{"compound": "Ba₂SrNa", "space_group": "P4mm", "method": "PBEsol", "bulk modulus [GPa]": 9}
{"compound": "CsCaCO3F", "space_group": "P-6m2", "method": "PBEsol", "bulk modulus [GPa]": 53}
{"compound": "TaNb₂Al", "space_group": "P4/mmm", "method": "HSE06", "bulk modulus [GPa]": 178}
{"compound": "Ir8PdPt", "space_group": "P4/m", "method": "PET-OMat-S (machine-learned potential)", "bulk modulus [GPa]": 303}
{"compound": "Mn₂FeNi", "space_group": "Pmm2", "method": "SG4", "bulk modulus [GPa]": 295}
{"compound": "NaCuHgSnS₄", "space_group": "I-4", "method": "PBEsol", "bulk modulus [GPa]": 53}
{"compound": "Ni₇Au", "space_group": "Fm-3m", "method": "PBEsol", "bulk modulus [GPa]": 220}
{"compound": "Sc3HfCu2", "space_group": "P4/mmm", "method": "PET-OMat-S (machine-learned potential)", "bulk modulus [GPa]": 82}
{"compound": "ZrSn₃O₈", "space_group": "Immm", "method": "r2SCAN", "bulk modulus [GPa]": 208}
{"compound": "Zn₂TiGeO₆", "space_group": "R3", "method": "SevenNet-l3i5 (machine-learned potential)", "bulk modulus [GPa]": 178}
{"compound": "CaFeS₂O₈", "space_group": "C2/m", "method": "B3LYP", "bulk modulus [GPa]": 56}
{"compound": "La2AuAl7", "space_group": "P4mm", "method": "PBEsol", "bulk modulus [GPa]": 83}
{"compound": "RbAgSe", "space_group": "P6₃/mmc", "method": "PBEsol", "bulk modulus [GPa]": 32}
{"compound": "BaSr₂CaS₄", "space_group": "P2/m", "method": "PET-OMat-S (machine-learned potential)", "bulk modulus [GPa]": 48}
{"compound": "half-Heusler lithium zinc arsenide", "method": "LDA", "bulk modulus [GPa]": 66}
{"compound": "La10CuAu", "space_group": "I4/mmm", "method": "SevenNet-l3i5 (machine-learned potential)", "remark": "doubtful: it relaxed to a cell whose proportions differ from the given one's by over 8%", "bulk modulus [GPa]": 31}